Calculated properties

Hf2Nb3Pd3Ti3Zr (Cmm2, #35) by r2SCAN+rVV10 => volume 17.5 Å³/atom
GaAlNSb (Cc) by DFT (r2SCAN) => formation energy -0.36 eV/atom
Al2GaGe (R3m, #160) by PET-OMat-S (machine-learned potential) => shear modulus (Hill average) 17.64 GPa, Young's modulus (Hill average) 48.02 GPa, elastic constant C11 83.43 GPa, elastic constant C12 58.91 GPa, elastic constant C13 39.23 GPa, elastic constant C33 80.28 GPa
TiNbGaAl (Pmmm) by HISS => density of states within about 0.2 eV of the Fermi level 0.365 states/eV per atom, mean Fermi velocity 7.001 10⁵ m/s
CuAg2SbTe4 (Cmmm) by DFT (r2SCAN) => density 7.541 g/cm³, mean distance to the nearest neighbour 2.858 Å, lattice constant a 8.284 Å, lattice constant b 11.67 Å, lattice constant c 4.152 Å, mean distance from Ag to its 6 nearest neighbours 2.931 Å
BHfRu3 (Pm-3m, #221) by DFT-PBEsol => lowest optical phonon at the zone centre (negative if imaginary) 133.6 cm⁻¹
LiMgO2Rb (C2/m, #12) by PBEsol+D3 => calculated band gap 3.30 eV
NaPtPS4 (I4/mcm) by hybrid DFT (HSE06) => calculated band gap 2.70 eV
C3Ta2V2 (R3m, #160) by DFT-PBEsol (remark: doubtful) => resistivity at 300 K 95.1 μΩ cm
LiNbO3-type O3TiZn (R3c, #161), biaxially strained by -3% in the (0001) plane by hybrid DFT (HSE06) => calculated band gap 4.51 eV [measured: unstrained O3TiZn (R-3): band gap 3.1 eV]
Re3FeB4 (Pm) by DFT-PBEsol => volume 9.4 Å³/atom
Ca2CuPd (Fm-3m, #225) by PET-OMat-S (machine-learned potential) => bulk modulus 46 GPa
Bi2GaSbSnZn (Imm2, #44) by AM05 => volume 33.4 Å³/atom
BeGaAlSe4 (I-4) by B3LYP+SOC => lowest optical phonon at the zone centre (negative if imaginary) 98.37 cm⁻¹
Co2IrLa (C2/m, #12) by DFT-PBEsol (remark: doubtful: it relaxed to a cell whose proportions differ from the given one's by over 8%) => magnetic moment 0.46 μB/atom
P2ScY2Zr (Immm, #71), biaxially strained by +1.6% in the (001) plane by DFT (r2SCAN) => volume 21.3 Å³/atom
CsO3Ta (R-3, #148) by DFT (r2SCAN) => calculated band gap 4.69 eV
In3AlNP3 (Cm), +5.4% shear strain between [001] and [010] by DFT (r2SCAN) => energy relative to the unstrained cell 7.915 meV/atom, shear stress 2.207 GPa
As2Ga4PSb (I-4, #82) by DFT (r2SCAN) => formation energy -0.39 eV/atom
Cu3S3SeV (R3m, #160), ε = +1.5% along [11-20], all other strain components zero by DFT-PBEsol (remark: without LO-TO splitting) => highest zone-center phonon 444 cm-1
Sc3Zr (P4/mmm) by DFT (LDA) => volume 22.1 Å³/atom
Fe2RuV5 (Cmmm, #65) by PET-OMat-S (machine-learned potential) => bulk modulus 202 GPa
AlCuRu (P4/nmm, #129) by DFT (r2SCAN) (remark: without LO-TO splitting) => highest zone-center phonon 332 cm-1
LaRh2Zn3 (P6/mmm, #191) by DFT-PBEsol => density of states within about 0.2 eV of the Fermi level 0.495 states/eV per atom, shear modulus (Hill average) 41.22 GPa, Young's modulus (Hill average) 111.2 GPa, elastic constant C11 152.0 GPa, elastic constant C12 94.55 GPa, elastic constant C13 104.6 GPa